Simulation summary

Q: What does DFT-HSE06 give for monoclinic C10H16Ga2 (space group #14)?
A: The calculated smallest valence-to-conduction band separation at the same k-point is 4.50 eV and the calculated E_gap with SO coupling is 4.43 eV.

Task: estimate the DFT-HSE06 result for orthorhombic Br8OPa2 (space group #71).
Answer: calculated smallest valence-to-conduction band separation at the same k-point 3.24 eV, calculated E_gap with SO coupling 2.99 eV and calculated SOC-corrected minimum direct gap 2.99 eV

Q: What does DFT-HSE06 give for Ba3Tm4O9 (space group R32) (remark: 4f levels left out)?
A: The calculated smallest valence-to-conduction band separation at the same k-point is 4.79 eV.

Q: What does DFT-HSE06 give for monoclinic CaMn4O13Sr6 (space group #4)?
A: The calculated smallest valence-to-conduction band separation at the same k-point is 3.63 eV.

Q: What does DFT-r2SCAN give for triclinic Al3FO6Sr2 (space group #2)?
A: The calculated smallest valence-to-conduction band separation at the same k-point is 5.18 eV.

Task: estimate the r2SCAN+U+rVV10 result for monoclinic K2Co(C2O4)2·6H2O (space group #14).
Answer: calculated smallest valence-to-conduction band separation at the same k-point 3.44 eV

Task: estimate the DFT-HSE06 result for orthorhombic C14H16O2Pd (space group #20).
Answer: calculated smallest valence-to-conduction band separation at the same k-point 3.01 eV and calculated E_gap with SO coupling 2.99 eV

Task: estimate the DFT-HSE06 result for cubic IrO6Sr2Ta (space group #225).
Answer: calculated smallest valence-to-conduction band separation at the same k-point 3.49 eV, calculated E_gap with SO coupling 3.32 eV and calculated SOC-corrected minimum direct gap 3.38 eV

Q: What does DFT-HSE06 give for rhombohedral perovskite CuLaO3?
A: The calculated smallest valence-to-conduction band separation at the same k-point is 2.35 eV.

Task: estimate the r2SCAN+rVV10 result for K2CdPuS4 (space group P2/m).
Answer: calculated smallest valence-to-conduction band separation at the same k-point 0.80 eV and calculated E_gap with SO coupling 0.49 eV

Task: estimate the DFT-HSE06 result for C3H7N4Cl (space group C2/c).
Answer: calculated smallest valence-to-conduction band separation at the same k-point 5.54 eV and calculated E_gap with SO coupling 5.37 eV

Task: estimate the DFT-HSE06 result for rhombohedral CdCl6In2Mn (space group #148).
Answer: calculated smallest valence-to-conduction band separation at the same k-point 3.62 eV

Task: estimate the r2SCAN+rVV10 result for LiRuCl6 (space group C2/m).
Answer: calculated smallest valence-to-conduction band separation at the same k-point 0.73 eV

Q: What does DFT-HSE06 give for tetragonal CeMgO8Pa2 (space group #119)?
A: The calculated smallest valence-to-conduction band separation at the same k-point is 3.67 eV, the calculated E_gap with SO coupling is 3.59 eV and the calculated SOC-corrected minimum direct gap is 3.59 eV.

Task: estimate the DFT-HSE06 result for monoclinic In2K2O5Rb4 (space group #12).
Answer: calculated smallest valence-to-conduction band separation at the same k-point 2.60 eV and calculated E_gap with SO coupling 2.56 eV

Task: estimate the DFT-HSE06 result for triclinic K2FeMo2O8·2H2O (space group #2).
Answer: calculated smallest valence-to-conduction band separation at the same k-point 3.04 eV

Task: estimate the DFT-HSE06 result for monoclinic NpS4ScTl2 (space group #10).
Answer: calculated smallest valence-to-conduction band separation at the same k-point 1.38 eV

Task: estimate the DFT-HSE06 result for orthorhombic Cl9Nb2S4Tl5 (space group #71).
Answer: calculated smallest valence-to-conduction band separation at the same k-point 2.42 eV, calculated E_gap with SO coupling 2.40 eV and calculated SOC-corrected minimum direct gap 2.40 eV

Task: estimate the DFT-HSE06 result for triclinic AgSO4·H2O (space group #2).
Answer: calculated smallest valence-to-conduction band separation at the same k-point 2.21 eV

Q: What does DFT-HSE06 give for tetragonal Cl5FRb2Ti (space group #107)?
A: The calculated smallest valence-to-conduction band separation at the same k-point is 3.46 eV and the calculated E_gap with SO coupling is 3.39 eV.

Task: estimate the DFT-HSE06 result for monoclinic Na3PuS4 (space group #13).
Answer: calculated smallest valence-to-conduction band separation at the same k-point 0.98 eV

Task: estimate the DFT-HSE06 result for rhombohedral HI2Pu (space group #160).
Answer: calculated smallest valence-to-conduction band separation at the same k-point 2.97 eV

Task: estimate the DFT-HSE06 result for hexagonal Ba3CaO9TiW (space group #186).
Answer: calculated smallest valence-to-conduction band separation at the same k-point 4.42 eV, calculated E_gap with SO coupling 4.35 eV and calculated SOC-corrected minimum direct gap 4.35 eV

Q: What does DFT-HSE06 give for triclinic C18H14Cl2PdS2 (space group #2)?
A: The calculated smallest valence-to-conduction band separation at the same k-point is 3.39 eV and the calculated E_gap with SO coupling is 3.35 eV.

Q: What does r2SCAN+rVV10 give for monoclinic AgAsKRb (space group #11)?
A: The calculated smallest valence-to-conduction band separation at the same k-point is 1.50 eV.

Q: What does DFT-HSE06 give for cubic Cl6Cs2GePb (space group #225)?
A: The calculated smallest valence-to-conduction band separation at the same k-point is 1.95 eV, the calculated E_gap with SO coupling is 1.14 eV and the calculated SOC-corrected minimum direct gap is 1.14 eV.

Q: What does DFT-HSE06 give for monoclinic Pd2PtSe6 (space group #12)?
A: The calculated smallest valence-to-conduction band separation at the same k-point is 0.45 eV, the calculated E_gap with SO coupling is 0.07 eV and the calculated SOC-corrected minimum direct gap is 0.40 eV.

Q: What does DFT-HSE06 give for triclinic As2FGd5O10 (space group #1)?
A: The calculated smallest valence-to-conduction band separation at the same k-point is 5.06 eV.

Q: What does DFT-HSE06 give for RbSrHoBr6 (space group P-31c) (remark: 4f levels left out)?
A: The calculated smallest valence-to-conduction band separation at the same k-point is 5.96 eV.

Q: What does DFT-HSE06 give for monoclinic ordered Rb0.5K1.5AgAs (space group #6)?
A: The calculated smallest valence-to-conduction band separation at the same k-point is 1.89 eV and the calculated E_gap with SO coupling is 1.78 eV.

Task: estimate the DFT-HSE06 result for C11H19NO (space group P21).
Answer: calculated smallest valence-to-conduction band separation at the same k-point 5.53 eV and calculated E_gap with SO coupling 5.49 eV

Q: What does DFT-HSE06 give for rhombohedral BKO2 (space group #167)?
A: The calculated smallest valence-to-conduction band separation at the same k-point is 5.98 eV and the calculated E_gap with SO coupling is 5.98 eV.